InAl2NP2 (space group Imm2), +3% biaxial strain in the (001) plane, other dimensions held | DFT-LDA | computed energy band gap: 0.70 eV
NaLiAu₂F₈ (space group C2/m, monoclinic), biaxially strained by +3.6% in the (001) plane | HSE | computed energy band gap: 4.58 eV
V2Co3 (space group I4/mmm) | r²SCAN | computed energy band gap: 0.00 eV
W₂Mo₃ (space group I4/mmm, tetragonal) | PBEsol+DMFT | computed energy band gap: 0.00 eV